Q: What does r²SCAN give for rhombohedral ScTiP2 (R-3m)?
A: The plasma frequency is 4.47 eV, the Fermi-surface rms average of vF is 4.88 ×10⁵ m/s, the ρ·λ is 12.8 ×10⁻¹⁶ Ω m², the minimum unscreened plasma frequency is 4.38 eV, the maximum Drude plasma frequency is 4.52 eV and the ρ × λ (best axis) is 12.7 ×10⁻¹⁶ Ω m².

Q: What does r2SCAN+rVV10 give for triclinic RbLaVS4 (P-1)?
A: The energy above the hull (EAH) is 62 meV per atom, the cohesive energy Ec is 4.88 eV/atom and the crystallographic density Dx is 3.52 g/cm³.

Task: estimate the r2SCAN+rVV10 result for triclinic C16H18Cs2N4O12V2 (P-1).
Answer: magnitude of e²qQ/h at the V site 7.42 MHz and highest ν_NQR(V) 1.54 MHz

Q: What does r²SCAN give for cubic Sr3Ni4Ge4 (I-43m) (remark: metallic, and in good metals electrons carry most of the heat)?
A: The bulk-to-shear modulus ratio is 1.67, the P-wave velocity VP is 4.91 km s⁻¹, the shear wave velocity is 2.84 km s⁻¹, the average speed of sound is 3.15 km s⁻¹, the T_Debye is 351 K and the lower limit of lattice thermal conductivity is 0.82 W/m·K.

Q: What does r2SCAN+U+rVV10 give for tetragonal K3MnCl7 (P4/mbm)?
A: The electron effective mass mn* (density of states) is 18 mₑ, the conduction band effective density of states Nc at 300 K is 1.9e+21 cm^-3, the energy separation to the next conduction band of the same spin is 0.00 eV, the hole effective mass mp* is 6.8 mₑ, the density-of-states mass md* for holes is 16 mₑ and the Nv at 300 K is 1.6e+21 cm^-3.

Task: estimate the r²SCAN result for BaMgGe (P4/nmm).
Answer: small-sphere absorption in water over the 400–700 nm range 11 μm²/μm³ and small-sphere absorption in water over the 700–1350 nm range 1.7 μm²/μm³

Q: What does r2SCAN+U give for rhombohedral ScGaCr2O6 (R3)?
A: The magnitude of e²qQ/h at the Ga site is 12.2 MHz and the highest ν_NQR(Ga) is 6.08 MHz.

Q: What does r2SCAN+rVV10 give for monoclinic Li2SmHoTe4 (P2/m)?
A: The electron effective mass mn* (density of states) is 0.87 mₑ, the conduction band effective density of states Nc at 300 K is 2e+19 cm^-3, the CB1–CB2 separation is 0.02 eV, the hole effective mass mp* is 0.55 mₑ, the density-of-states mass md* for holes is 1.4 mₑ and the Nv at 300 K is 4e+19 cm^-3.

Q: What does HSE06 give for α-(O2)AuF6?
A: The theoretical smallest direct gap is 1.80 eV.

Q: What does r²SCAN give for SrCu3Sb2 (C2/m)?
A: The reflectance (λ = 450 nm) is 45 %, the reflectance (λ = 550 nm) is 45 %, the reflectance (λ = 633 nm) is 44 % and the reflectance (λ = 650 nm) is 43 %.

Task: estimate the r²SCAN result for orthorhombic Y2In3 (Cmce).
Answer: absorptive part of the interband relative permittivity at 3 eV 12 and absorptive part of the interband relative permittivity at 5 eV 8.3

Q: What does r²SCAN give for tetragonal RuPtGa2 (P4/mmm)?
A: The magnitude of e²qQ/h at the Ga site is 13.3 MHz and the highest ν_NQR(Ga) is 6.73 MHz.

Task: estimate the r²SCAN result for Hf4GaC2Se (P-6m2).
Answer: plasma frequency 3.39 eV, Fermi-surface rms average of vF 6.35 ×10⁵ m/s, ρ·λ 27.5 ×10⁻¹⁶ Ω m², minimum unscreened plasma frequency 2.22 eV, maximum Drude plasma frequency 3.85 eV and ρ × λ (best axis) 21.9 ×10⁻¹⁶ Ω m²

Q: What does r²SCAN give for LaRhGa2 (Cmcm)?
A: The ρλ figure of merit along the worst transport axis is 17.7 ×10⁻¹⁶ Ω m².

Q: What does r2SCAN+rVV10 give for tetragonal ScTe (P4/nmm)?
A: The theoretical band gap with SOC is 0.00 eV.

Task: estimate the r²SCAN result for orthorhombic Ta5Cu (Cmmm).
Answer: formation energy per atom 0.10 eV/atom

Q: What does r²SCAN give for rhombohedral CaMgCu2 (R-3m)?
A: The shear modulus μ is 19.1 GPa, the Young modulus is 50.1 GPa, the Poisson's ratio ν is 0.31, the crystallographic density Dx is 3.84 g/cm³, the bulk modulus (K) is 40.7 GPa and the elastic anisotropy (universal index) is 0.45.

Q: What does r²SCAN give for tetragonal SmCu2Sn2 (P4/nmm)?
A: The N(EF) is 0.31 per eV per atom.

Q: What does r2SCAN+rVV10 give for monoclinic PtF5 (P2_1/c)?
A: The saturation magnetization is 0.16 T and the degree of spin polarisation at the Fermi energy is -100 %.

Task: estimate the r²SCAN result for tetragonal Ru2Rh9Pt (P4/mmm).
Answer: nearest-neighbour bond length d(Ru–Rh) 2.63 Å, Rh–Rh nearest-neighbor distance 2.67 Å and nearest-neighbour bond length d(Rh–Pt) 2.69 Å

Task: estimate the r²SCAN result for monoclinic Ru4RhPt (C2/m).
Answer: Ru–Ru nearest-neighbor distance 2.62 Å, nearest-neighbour bond length d(Ru–Rh) 2.64 Å and nearest-neighbour bond length d(Ru–Pt) 2.67 Å

Q: What does r²SCAN give for orthorhombic Zr2CuGe4 (Cmcm)?
A: The real permittivity ε′ at 633 nm is 3.6 and the imaginary part of the dielectric function at 633 nm is 27.

Task: estimate the r²SCAN result for rhombohedral Cu3VSeS3 (R3m).
Answer: energy separation ΔE to the next valence band 0.00 eV

Q: What does r²SCAN give for cubic BaCu13 (Fm-3c)?
A: The average volume of barium atoms by Bader partitioning is 23.6 Å3 and the average volume of copper atoms by Bader partitioning is 13.2 Å3.

Q: What does HSE06 give for Rh2FeGe (P4/mmm)?
A: The theoretical VBM–CBM gap is 0.00 eV.

Task: estimate the r²SCAN result for tetragonal Ti2VNi (P4/mmm).
Answer: average QTAIM charge of Ti 1.00 e, average QTAIM charge of V -0.55 e and average QTAIM charge of Ni -1.46 e

Q: What does r²SCAN give for Na2CuF6 (P21/c)?
A: The copper 3d occupation number per atom is 8.6, the band center ε_3d − E_VBM of occupied Cu states is -4.28 eV, the fluorine 2p occupation number per atom is 5.6 and the band center ε_2p − E_VBM of occupied F states is -2.07 eV.

Task: estimate the HSE06 result for rhombohedral TlPr(SeO4)2 (R-3) (remark: 4f levels left out).
Answer: theoretical smallest direct gap 5.73 eV, theoretical band gap with SOC 5.69 eV and theoretical Eg^dir (with SOC) 5.69 eV

Q: What does r2SCAN+rVV10 give for trigonal Cs2RbSb2Br9 (P-3m1)?
A: The conduction-band effective mass is 0.42 mₑ.

Task: estimate the r²SCAN result for LiHgCdF6 (P312).
Answer: abs(m_spin) on Hg (SOC) 0.29 Bohr magnetons, abs(m_spin) on F (SOC) 0.11 Bohr magnetons and total spin moment (SOC included) 0.97 μB per formula unit

Q: What does r²SCAN give for T′-La2PdO4?
A: The small-sphere absorption in water over the 400–700 nm range is 3.4 μm²/μm³ and the small-sphere absorption in water over the 700–1350 nm range is 4.1 μm²/μm³.

Q: What does r²SCAN give for hexagonal Hf4GeC2As (P-6m2)?
A: The absorptive part of the interband relative permittivity at 3 eV is 11 and the absorptive part of the interband relative permittivity at 5 eV is 9.1.